* a-SiO₂/a-InGaZnO₄ interface with a nearby oxygen vacancy, 2.2 Å into the amorphous InGaZnO4 from interface 1: TASK (remark: one site in one model; a metastable level in HSE06; the same calculation in HSE06 missed its lab check) defect level (+1/0) above E_V of a-InGaZnO₄ 1.12 eV
* missing gallium atom with added H near the interface of amorphous Al₂O₃ on amorphous InGaZnO₄, 2.2 Å into the amorphous InGaZnO4 from interface 1: r²SCAN (remark: one site in one model; the glass itself may hold the carrier; the passivant doesn't stay bonded at the defect; includes a wider rearrangement of the stack; its depth differs with its charge; the same calculation in HSE06 missed its lab check) defect level (+2/0) above E_V of a-InGaZnO₄ 0.59 eV